First-principles data

YTi2Si4 (space group Immm) by r2SCAN → hyperbolic window width 0.00 eV, mean imaginary dielectric constant ε₂ due to interband transitions at wavelengths of 800 to 2500 nm 38